First-principles data

We ran DFT-PBEsol on Cs3RbSr2Ca2As4 (space group Fmm2) and found that its mh* (harmonic average over directions) is 0.835 m₀, its shear modulus (VRH average) is 9.47 GPa, its E_VRH is 24.62 GPa, its highest Gamma-point phonon wavenumber of the calculated cell is 201.3 cm^-1, its excess enthalpy over a mechanical mixture of P-4m2 Rb2SrCaAs2 and P-4m2 Cs2SrCaAs2 is 1.118 meV atom⁻¹ and its VRH Poisson's ratio is 0.300.
We ran DFT-r2SCAN on AuCuInGaTe2Se2 (space group P1) and found that its bulk elastic modulus is 48 GPa.
We ran DFT-HSE06 on NaPbTlBr6 (space group P312) and found that its wavenumber of the lowest-lying optical phonon at the Brillouin zone centre (negative if imaginary) is 14.31 cm^-1.
We ran MS-PBEl on Mg2InSc3Cu6 (space group Immm) (remark: doubtful: it includes the strain energy of another functional's geometry) and found that its excess enthalpy over a mechanical mixture of Fm-3m MgScCu2 and Fm-3m InScCu2 is 2.098 meV atom⁻¹.